Simulation summary

| Compound | System | Method | Remark | Result |
|---|---|---|---|---|
| aqueous cleavage of the Si-O bond of SiF3-OSi(OH)3 (a cluster model of SiO2) by water (helped by acetic acid) | explicit solvation by 3 further H2O, 1 mol dm⁻³ etchant, by an associative mechanism | LC-ωPBE-D3(BJ)/SMD//B3LYP-D4 | this method missed its lab check; in ωB97M-V/SMD it lies below a neighboring minimum, so is no barrier from that side | Gibbs energy of the third transition state relative to the separated reactants (2 H transfers, 25 °C) 12.6 kJ/mol |
| wet-etch step in which HBr in water breaks the Al-P bond of the AlP cluster model Al(OH)2(H2O)-PH2 | extra explicit H2O: 3, etchant: 1 mol/L, preassociated, pathway: metal binds incoming ligand first | ωB97M-V/SMD//B3LYP-D4 | this method missed its lab check; in ωB97M-V/SMD it lies below a neighboring minimum, so is no barrier from that side; includes the metal's uptake of water; the metal may hold too few waters | Gibbs energy of the third transition state relative to the separated reactants (Al-P breaks, 25 °C) -61.9 kJ/mol |
| the aqueous cleavage of the In-As bond of In(OH)2(H2O)-AsH2 (a cluster model of InAs) by HBr | 3 further explicit waters, etchant at 1 mol/L, its parts already together, a path on which the metal first binds the new group | DLPNO-CCSD(T)/CBS//B3LYP-D4 plus ωB97M-V/SMD solvation | this method missed its lab check; in ωB97M-V/SMD it lies below a neighboring minimum, so is no barrier from that side; includes the metal's uptake of water; the metal may hold too few waters | Gibbs energy of the third transition state relative to the separated reactants (In-As breaks, 25 °C) -24.3 kJ/mol |
| wet-etch step in which H2SO4 in water breaks the Zr-O bond of the ZrO2 cluster model Zr(OH)3-OZr(OH)3 | extra explicit H2O: 3, etchant: 1 mol/L, preassociated, pathway: metal binds incoming ligand first | PBE0-D3(BJ)/SMD//B3LYP-D4 | this method missed its lab check; in ωB97M-V/SMD it lies below a neighboring minimum, so is no barrier from that side; includes the metal's uptake of water; the metal may hold too few waters; forms with a further bridge, which can be much lower, were left out | Gibbs energy of the third transition state relative to the separated reactants (H transfer, 25 °C) -102.3 kJ/mol |
| water attack on cluster-modeled SiBN (SiF3-NHBH2) with Si-N bond rupture in aqueous solution | associative route in pure H₂O, 3 explicit waters in addition to the reactants | r²SCAN-D4/SMD//B3LYP-D4 | this method missed its lab check; in ωB97M-V/SMD it lies below a neighboring minimum, so is no barrier from that side | Gibbs energy of the third transition state relative to the separated reactants (Si-N breaks, 25 °C) 9.6 kJ/mol |
| breaking of the Si–N bond by two molecules of aqueous HF in a Si(NH2)(OH)2-NHSiH3 cluster representing silicon nitride | associative reaction path, 1 M etchant as a preformed complex, 3 added explicit waters | r²SCAN-D4/SMD//B3LYP-D4 | this method missed its lab check; no saddle was found, so a constrained structure stands in for it | Gibbs energy of the third transition state relative to the separated reactants (Si-N breaks, 25 °C) -37.8 kJ/mol |